Calculated properties

With PET-MAD-S 1.6 (machine-learned potential), we obtain for AlB₇P₈ (space group P6̄m2) (remark: doubtful: it includes the strain energy of another functional's geometry) a formation energy per atom of 0.1 eV atom⁻¹.